Computed values

monoclinic Ga2 O7 Si2 [C2/m, #12] by DFT (r2SCAN) → electronic permittivity 3.22, ionic permittivity 9.17, refractive index 1.79, birefringence 0.069, reflectance below the gap 0.081, electronic polarisability 11.6 Å³ per formula unit
triclinic Mo1 N3 Sr1 [P1, #1], at 300 K by DFT (r2SCAN) → median free path (heat carriers) 30 nm, median speed (heat carriers) 3.0 km/s, median lifetime (heat carriers) 9.2 ps
orthorhombic Ag2 Hg1 S2 Se2 Si1 [Fmm2, #42] by DFT (r2SCAN) → elastic constant (C11) 69.1 GPa, elastic constant (C12) 36.2 GPa, elastic constant (C13) 47.7 GPa, elastic constant (C22) 98.6 GPa, elastic constant (C23) 51.9 GPa, elastic constant (C33) 71.8 GPa
CrB-type VB [Cmcm] by DFT (r2SCAN) → plasma energy (a) 3.5 eV, plasma energy (b) 4.5 eV, plasma energy (c) 4.4 eV
monoclinic Al1 Ga3 N4 [Cm, #8] by DFT (r2SCAN) → mean longitudinal polar phonon 96 meV
orthorhombic Nd1 Re4 Si2 [Pnnm, #58] by DFT-PBEsol → resistivity at 300 K 64.0 μΩ cm
tetragonal Be1 Sb2 Sn1 [I-42d, #122] by r2SCAN + spin-orbit coupling (remark: The undoped crystal's own electrons and holes change the coefficient by 10 μV/K or more up to 10¹⁹ per cm³ at 300 K, up to 10¹⁹ at 600 K and up to 10²⁰ at 900 K, and the second set's often at heavier doping and lower temperature too. Those values hang on the gap, and on giving electrons and holes the same relaxation time. r2SCAN usually makes a gap too narrow. HSE06 gives these bands a gap of 0.37 eV) → undoped conductivity over relaxation time (300 K) 0.32 ×10¹⁸ per Ω m s, undoped conductivity over relaxation time (600 K) 1.7 ×10¹⁸ per Ω m s, undoped conductivity over relaxation time (900 K) 4.1 ×10¹⁸ per Ω m s
triclinic Au2 Ba1 S1 Se3 Si1 [P1, #1] by r2SCAN and r2SCAN+rVV10 (remark: signs depend on the cell's orientation) → Pockels coefficient (r21) -6.86 pm/V, Pockels coefficient (r31) 5.90 pm/V, Pockels coefficient (r62) -1.58 pm/V, Pockels coefficient (r53) 1.15 pm/V, Pockels coefficient (r12) -0.68 pm/V, Pockels coefficient (r22) -0.64 pm/V
monoclinic Br3 Cs1 Ti1 [C2/m, #12] by r2SCAN+U+rVV10 and HSE06 → highest polar longitudinal frequency 257 cm-1
orthorhombic Al1 La1 [Cmcm, #63] by DFT (r2SCAN) → superconducting temperature at other mu star (0.10) 0.00 K, superconducting temperature at other mu star (0.16) 0.00 K
tetragonal Ag1 Al5 Te8 [P-42m, #111], at 300 K by r2SCAN+rVV10 → lattice thermal conductivity within one 100 nm grain (a) 2.4 W/(m K), lattice thermal conductivity within one 100 nm grain (b) 2.4 W/(m K), lattice thermal conductivity within one 100 nm grain (c) 0.56 W/(m K)
CaV2O4 [C2221] by r2SCAN+U and HSE06 → largest longitudinal e 0.05 C/m², largest longitudinal d 0.2 pC/N, largest shear d 0.9 pC/N, size of hydrostatic d 0.0 pC/N, largest longitudinal g 1.3 mV m/N, largest thickness coupling k2 0.0 %
tetragonal Al1 Cu1 S4 Zn2 [I-42m, #121], at 600 K by DFT (r2SCAN) → lattice thermal conductivity (a) 5.2 W/(m K), lattice thermal conductivity (b) 5.2 W/(m K), lattice thermal conductivity (c) 5.3 W/(m K)
monoclinic Ba1 S6 Sn3 [P2_1/m, #11], at 300 K by r2SCAN+rVV10 → frequency below which heat is carried (50%) 30 cm-1, frequency below which heat is carried (90%) 95 cm-1
trigonal Ga5 La3 O14 Pd1 [P321, #150], electron carriers by r2SCAN + spin-orbit coupling (remark: The electrons are so heavy that they may hop rather than move in bands, which the calculation assumes) → Seebeck coefficient at 900 K (doping 1e+18 per cm³) -809 μV/K, Seebeck coefficient at 900 K (doping 1e+19 per cm³) -610 μV/K, Seebeck coefficient at 900 K (doping 1e+20 per cm³) -412 μV/K, Seebeck coefficient at 900 K (doping 1e+21 per cm³) -210 μV/K
tetragonal Co1 Cr1 O6 W1 [P4_2nm, #102], at 300 K by r2SCAN+U → lattice thermal conductivity 24 W/(m K), isotopically pure lattice thermal conductivity 24 W/(m K), lattice thermal conductivity in 100 nm grains 11 W/(m K), lattice thermal diffusivity 8.3 mm²/s, isochoric heat capacity 2.93 MJ/(m³ K), heat capacity weighted anharmonic linewidth percent of frequency 0.84
omeiite (OsAs2) by DFT (r2SCAN) → electronic permittivity 17.9, ionic permittivity 11.8, refractive index 4.23, birefringence 0.683, reflectance below the gap 0.381, electronic polarisability 10.4 Å³ per formula unit
Au2O3 [Fdd2], electrons by HSE06 + spin-orbit coupling → Seebeck coefficient at 600 K (doping 1e+18 per cm³) -674 μV/K, Seebeck coefficient at 600 K (doping 1e+19 per cm³) -476 μV/K, Seebeck coefficient at 600 K (doping 1e+20 per cm³) -284 μV/K, Seebeck coefficient at 600 K (doping 1e+21 per cm³) -121 μV/K
monoclinic Al3 Cr1 O6 [Pc, #7], at 300 K by r2SCAN+U → lattice thermal conductivity 26 W/(m K), isotopically pure lattice thermal conductivity 26 W/(m K), lattice thermal conductivity in 100 nm grains 14 W/(m K), lattice thermal diffusivity 8.6 mm²/s, isochoric heat capacity 3.06 MJ/(m³ K), heat capacity weighted anharmonic linewidth percent of frequency 0.74
trigonal Ba1 Mg1 O2 [P3_121, #152], electron carriers by r2SCAN + spin-orbit coupling → highest power factor over relaxation time (300 K) 2.8 ×10¹⁰ W/(m K² s), highest power factor over relaxation time (600 K) 7.5 ×10¹⁰ W/(m K² s), highest power factor over relaxation time (900 K) 13 ×10¹⁰ W/(m K² s)
tetragonal Ba1 Mg4 Si3 [P4/mmm, #123] by r2SCAN + spin-orbit coupling (remark: The undoped crystal's own electrons and holes change the coefficient by 10 μV/K or more up to 10²¹ per cm³ at 300 K, up to 10²¹ at 600 K and up to 10²¹ at 900 K, and the second set's often at heavier doping and lower temperature too. Those values hang on the overlap, and on giving electrons and holes the same relaxation time. r2SCAN can close a real gap. HSE06 gives these bands no gap) → undoped Seebeck coefficient (300 K) 24 μV/K, undoped Seebeck coefficient (600 K) 41 μV/K, undoped Seebeck coefficient (900 K) 42 μV/K
orthorhombic Hf1 O2 [Pca2_1, #29] by DFT (r2SCAN) → band edge's slope at 300 K (conduction edge at a fixed lattice) -0.32 meV/K, band edge's zero point shift (conduction edge at a fixed lattice) -255 meV, band edge's shift at 300 K (conduction edge at a fixed lattice) -306 meV
orthorhombic S3 Sc1 Y1 [Pnma, #62], at 600 K by DFT (r2SCAN) → lattice thermal conductivity 1.3 W/(m K), isotopically pure lattice thermal conductivity 1.3 W/(m K), lattice thermal conductivity in 100 nm grains 1.2 W/(m K), lattice thermal diffusivity 0.67 mm²/s, isochoric heat capacity 1.90 MJ/(m³ K), heat capacity weighted anharmonic linewidth percent of frequency 5.3
γ-Li3PS4, p-type carriers by HSE06 + spin-orbit coupling → highest power factor over relaxation time (300 K) 8.9 ×10¹⁰ W/(m K² s), highest power factor over relaxation time (600 K) 18 ×10¹⁰ W/(m K² s), highest power factor over relaxation time (900 K) 22 ×10¹⁰ W/(m K² s)